With HISS, we obtain for the Si_Hf defect in ordered Hf0.5Zr0.5O2 (Pc, no. 7) (net spin 1 μB at charge +1 and 0 μB at charge 0) (remark: it has rearranged away from the named sites; this method missed its lab check) a (+1/0) thermodynamic transition level above the valence band edge of 1.57 eV and a (+1/0) thermodynamic transition level below the conduction band edge of 4.92 eV.
With DFT-HSE06, we obtain for the Fe_i defect in β-silicon nitride (P6_3/m, no. 176) (in its lowest form at each charge) (remark: not checked against measurements) a (+1/0) thermodynamic transition level above the valence band edge of 4.70 eV, a rate of change with pressure of E_T − E_V for the (+1/0) level of -3 meV/GPa and a d(E_C − E_T)/dp, +1/0 level of 17 meV/GPa.